DFT (r2SCAN) run on Al₄IrSrSi₂ (P4/mmm, tetragonal) finished: reflectance trough wavelength = 420 nm, R at the reflectance dip = 46 %
DFT (r2SCAN) run on In₁₂ScLa₃ (P4/mmm, tetragonal) finished: unscreened free-carrier plasma energy ħω_p = 5.13 eV, lowest unscreened intraband plasma energy over electric-field directions = 4.94 eV, lowest plasmon energy ħω_pl = 11.88 eV, plasmonic FOM (−Re ε/Im ε) at 633 nm = 0.79, solar absorptance of an opaque sample = 29 %, visible light transmission (VLT) through a 10 nm film = 21 %